amorphous HfO2 surface with an OH density of 6.7 nm⁻², diethyl disulfide adsorbed, 1.19 nm² surface unit cell
functional: r2SCAN+rVV10
remark: one patch of a glass that a learned potential made
adsorption-induced dipole moment per cell, positive if its positive end points away from the surface: 0.25 e Å
ZPE correction to E_ads: 0.03 eV
adsorption entropy ΔS_ads at 250 °C and 1 bar, harmonic approximation: -176 J/(mol K)

gaseous W(CO)5(NH3), name: amminepentacarbonyltungsten
functional: ωB97M-V//ωB97X-D3(BJ)
remark: not checked against measurements; far from the other functionals
VIE: 7.35 eV
adiabatic ionisation potential (AIP): 7.15 eV

amorphous InGaZnO4 (cooled at 270 K/ps), O atom (bonded to 3 In and 1 Ga; 2.97 Å from the defect) at interstitial H (charge -1; as a hydroxyl; nearest metals Ga at 2.5 Å, Ga at 2.6 Å, Zn at 2.6 Å, In at 2.7 Å and Ga at 2.8 Å)
functional: LAK on r2SCAN geometries
remark: such values missed their lab check; a learned potential made the glass; it may ionize in a larger cell; metals trap two of the electrons, and in HSE06 such forms are almost never as stable as charge +1; includes a lasting rearrangement of the glass
C_Q(¹⁷O): -3.07 MHz

antipolar orthorhombic ZrO2 (Pbca) with 12.5 cat.% Gd, 6.25 cat.% Ge and charge-compensating oxygen vacancies (3.12% of O sites), zero stress, one Zr26Gd4Ge2O62 special quasirandom structure (SQS)
functional: HSE06 on r2SCAN+rVV10 geometries
remark: not checked against measurements; 4f levels left out
calculated band-gap energy (counting any defect levels): 5.17 eV

F on O's site in amorphous In-Ga-Zn oxide (In:Ga:Zn = 1:4:1), at an O site originally bonded to Ga at 1.81 Å, Ga at 1.93 Å, Ga at 1.94 Å, Fermi level at the conduction band minimum, against ½F2 and ½O2
functional: HISS
remark: a learned potential made the glass; not checked against measurements; one site in one model
E_form, charge state +1: 0.08 eV

pristine Ru(0001), reaction Hf(MeCp)2Me(OMe) → C14H19HfO* + H* (by C-H scission; Hf(MeCp)2Me(OMe) = methoxo(methyl)bis(methylcyclopentadienyl)hafnium) at a full inhibitor layer of aniline (bound by aniline → C6H6N* + ½ H2; 1.9 per nm²), 1.57 nm² slab cell, gas phase at 10 Pa
functional: transition-state theory on rev-vdW-DF2//r2SCAN+rVV10
remark: not checked against measurements; assumes that the H is carried off; with estimated vibrations
log₁₀ of the net reaction rate per surface site (s⁻¹) at 150 °C, side reactions ignored: 0.5
log₁₀ of the net reaction rate per surface site (s⁻¹) at 250 °C, side reactions ignored: -0.5
log₁₀ of the net reaction rate per surface site (s⁻¹) at 350 °C, side reactions ignored: -1.1

reaction Sn(SH)4(g) + e⁻ → Sn(SH)3⁺(g) + SH⁻(g) + e⁻
functional: B2GP-PLYP-D3(BJ)//ωB97X-D3(BJ)
remark: not checked against measurements
thermodynamic threshold energy at 0 K: 7.84 eV

OH-terminated amorphous Al2O3 (7.2 OH nm⁻²), surface Al atom (bonded to 5 O, and to O of the adsorbate; 2.0 Å below the adsorbate-free surface's top heavy atom) beside intact adsorbed iPrOH, coverage = 0.90/nm2
functional: PBEsol ΔSCF on r2SCAN+rVV10 geometries
remark: one small patch, and a learned potential made the glass; the surface is metastable, as it has a lower form; its calibration, in a metal, may not carry over
Al 2p3/2 BE (vs. E_vac of the adsorbate-free surface, one-point calibration to experiment): 79.60 eV

Ga–Sb bond scission in Ga(OH)2(H2O)-SbH2, a molecular model of GaSb, via acidic hydrolysis with H3O⁺ in water, 1 M etchant, +3 explicit H2O, hydrolytic cleavage
functional: ωB97M-V/C-PCM//B3LYP-D4
remark: this method missed its lab check; the change with temperature is unreliable; the metal has fewer neighbors than in many solids, so may react far more easily than its film; the metal may hold too few waters; ωB97M-V's barriers on metals are below measured ones
base-10 logarithm of the per-bond Eyring rate in s⁻¹ at 80 °C and an etchant concentration of 1 mol L⁻¹: -4.2
base-10 logarithm of the per-bond Eyring rate in s⁻¹ at 160 °C and an etchant concentration of 1 mol L⁻¹: -1.8

the gas-phase dissociative ionization e⁻ + MoO2Cl(OH) → MoO2(OH) + Cl⁺ + 2 e⁻
functional: CCSD(T)//ωB97X-D3(BJ)
remark: not checked against measurements; some of this molecule's thresholds have a large triples correction
thermodynamic threshold energy at 0 K: 17.15 eV

a-Si3N4 with 4.3 NH2/nm² and 4.3 NH/nm², reaction N-H* + RuCpEt(CO)2 → N-Ru(C5H5)(CO)2* + C2H6 (RuCpEt(CO)2 = dicarbonyl(cyclopentadienyl)(ethyl)ruthenium), 1.16 nm² surface unit cell
functional: HSE06-D3(BJ)//r2SCAN+rVV10
remark: r2SCAN+rVV10 missed its lab check on barriers; its edge-sharing tetrahedra may be unusually reactive; one patch of a glass that a learned potential made; the slab has a lower form
barrier height measured from the adsorbed state: 2.32 eV
saddle-point energy relative to the isolated reactants: 1.41 eV

the gas-phase dissociation CNMe⁺ → CH2NC + H⁺, parent molecule: methyl isocyanide
functional: ωB97M-V//ωB97X-D3(BJ)
remark: not checked against measurements
ΔE_diss(0 K): 6.05 eV

Pca2₁ ZrO2 with In on 6.25% and Nb on 6.25% of the cation sites, fully relaxed, one Zr28In2Nb2O64 SQS, uniform shift-across (SA) switching path through Pbcm, O passing through the cation planes
functional: DFT (r2SCAN)
remark: not checked against measurements
transition-state energy for polarization switching, relative to the initial polar state: 135.4 meV per formula unit
reaction energy of polarization switching, E_final − E_initial, without dopant rearrangement: 1.4 meV per formula unit
half the switched polarization along c: 68.5 μC/cm2

vapor-phase conversion of SnCl4 and AlI3 into SnCl3I and AlClI2 by exchange of ligands
functional: PBE0-D3(BJ) on a saddle from the learned potential OrbMol-v2
remark: not checked against measurements; DFT didn't confirm this saddle
electronic energy of the singlet transition state relative to the separated reactants: -45.6 kJ mol⁻¹

OH-terminated amorphous SiO2 (4.1 OH nm⁻²), C atom (in C2H6Al; bonded to 3 H and Al; one of 2 alike) of reacted AlMe3 (split into C2H6Al (on O) and CH3 (on Si)), coverage = 0.69/nm2
functional: r2SCAN+rVV10
remark: one small patch, and a learned potential made the glass; the surface is metastable, as it has a lower form; other products may be lower
minimum C–H bond length: 1.09 Å
maximum bond distance r_max(C–H): 1.10 Å
C–Al bond length: 1.96 Å
vertical position with respect to the top non-H surface atom prior to adsorption: 0.5 Å

detachment of N(CH3)2 from the Mo adatom of Mo(N(CH3)2)* on Mo(321), with N(CH3)2 remaining on the surface
functional: harmonic transition-state theory on RPBE//rev-vdW-DF2
base-10 logarithm of the forward reaction rate constant in s⁻¹ at 200 °C: 8.3
base-10 logarithm of the forward reaction rate constant in s⁻¹ at 300 °C: 9.0
base-10 logarithm of the forward reaction rate constant in s⁻¹ at 400 °C: 9.6
log10 of the backward rate constant in site⁻¹ s⁻¹ at 300 °C and unit coverages: 5.8

3-atom Co nanocluster on a single-layer 1T-PtSe2 nanosheet, best structure from the search, no reaction with the substrate
functional: r2SCAN+rVV10
remark: this method missed its lab check; rests on an intact structure that is metastable against reacting with the surface
island binding energy per atom with respect to well-separated adatoms (> 0 if bound): 0.38 eV
dissociation energy for loss of one atom as an isolated adatom: 0.97 eV
per-atom atomization energy of the supported cluster, to free atoms and the bare surface: 2.74 eV

gaseous Zn(MeCp), name: (methylcyclopentadienyl)zinc
functional: binary-encounter-Bethe (BEB) theory on Hartree-Fock orbitals with an ωB97M-V threshold
remark: not checked against measurements
Maxwellian EII rate coefficient at kT_e = 2 eV: 1.1e-15 m³/s
Maxwellian EII rate coefficient at kT_e = 3 eV: 6e-15 m³/s
Maxwellian EII rate coefficient at kT_e = 5 eV: 2.9e-14 m³/s
Maxwellian EII rate coefficient at kT_e = 10 eV: 1.3e-13 m³/s

surface decomposition of CH3CHCH* to CH3CCH* + H* on the Si termination of CoSi2(111)
functional: harmonic transition-state theory on r2SCAN+rVV10//rev-vdW-DF2
remark: the same calculation in rev-vdW-DF2 missed its lab check on barriers
base-10 logarithm of the forward reaction rate constant in s⁻¹ at 200 °C: 4.7
base-10 logarithm of the forward reaction rate constant in s⁻¹ at 300 °C: 6.2
base-10 logarithm of the forward reaction rate constant in s⁻¹ at 400 °C: 7.2
log10 of the backward rate constant in site⁻¹ s⁻¹ at 300 °C and unit coverages: 3.8

the aqueous cleavage of the Ge-H bond of GeF3-H by F⁻, 3 further explicit waters, etchant at 1 mol/L, associative path
functional: ωB97M-V/C-PCM//B3LYP-D4
remark: this method missed its lab check
Gibbs free energy of the reactant complex relative to the separated reactants at 25 °C: 39.3 kJ mol⁻¹
ΔG of the adduct intermediate with respect to the separate reactants at 25 °C: -39.3 kJ mol⁻¹
Gibbs energy of the second transition state relative to the separated reactants (Ge-F forms, Ge-H breaks and 3 H transfers, 25 °C): 57.1 kJ/mol
ΔG of the product complex vs. separated reactants (25 °C): -80.0 kJ mol⁻¹

(111) surface of silicon with one H atop every top-layer Si atom, etch step (*Si)2Si(OH)2 + H2O(g) + NH3(g) → (*Si)Si(OH)3 + *SiH + NH3(g) (H2O breaking the Si-Si back bond, with NH3 as the proton's relay; once the site has reacted with 1 H2O), surface unit cell of 1.15 nm²
functional: HSE06-D3(BJ)//r2SCAN+rVV10 with a ωB97M-V cluster correction
remark: not checked against measurements
total binding energy of the two co-adsorbed molecules before reaction (negative if bound): -0.92 eV
energy of reaction between the separated reactants and the separated products: -0.87 eV
energy change from the separated reactants to the products as adsorbed, desorption not included: -1.39 eV
energy to desorb the gaseous product: 0.52 eV

a-In–Ga–Zn–O with cation ratio In:Ga:Zn = 1:3:6, O atom (bonded to 1 Ga and 3 Zn; 3.30 Å from the defect) at interstitial H (charge +1; as a hydroxyl; nearest metals Zn at 2.4 Å, Ga at 2.5 Å, Zn at 2.6 Å, Zn at 2.8 Å and Zn at 2.9 Å)
functional: DFT (r2SCAN)
remark: not checked against measurements; a learned potential made the glass; without the cell's charged background, about 0.2 eV higher per unit of positive charge; with the core hole its sign may differ
ΔEB(O 1s, initial state) with respect to the pristine-film O average: 0.10 eV
defect-induced initial-state shift in the O 1s binding energy of the same atom: -0.01 eV

decomposition of adsorbed CHNC to adsorbed CH and adsorbed CN on the Rh(111) surface
functional: RPBE//rev-vdW-DF2
remark: not checked against measurements
reaction energy with each species adsorbed separately: -0.70 eV

the gas-phase dissociative electron attachment e⁻ + Si(NH2)(OMe)3 → Si(OMe)3⁻ + NH2
functional: ωB97M-V//ωB97X-D3(BJ)
remark: not checked against measurements
thermodynamic threshold energy at 0 K: 3.48 eV